Formula & Space group & Functional & Result \\
\hline
Co2Si3P & #115 & r²SCAN & imaginary part of the interband dielectric function at 0.5 eV 41; imaginary part of the interband dielectric function at 0.75 eV 25; imaginary part of the interband dielectric function at 1 eV 12; imaginary part of the interband dielectric function at 1.25 eV 8.9; imaginary part of the interband dielectric function at 1.5 eV 6.9; imaginary part of the interband dielectric function at 2 eV 7.7 \\
La12Rh6Sn & #204 & r²SCAN & imaginary part of the interband dielectric function at 3 eV 13; imaginary part of the interband dielectric function at 5 eV 7.4 \\
Ti3NiIr2Al3 & #189 & r²SCAN & imaginary part of the interband dielectric function at 3 eV 17; imaginary part of the interband dielectric function at 5 eV 11 \\
Ca2Au2Ga & #12 & r²SCAN & imaginary part of the interband dielectric function at 0.5 eV 94; imaginary part of the interband dielectric function at 0.75 eV 56; imaginary part of the interband dielectric function at 1 eV 34; imaginary part of the interband dielectric function at 1.25 eV 21; imaginary part of the interband dielectric function at 1.5 eV 18; imaginary part of the interband dielectric function at 2 eV 13 \\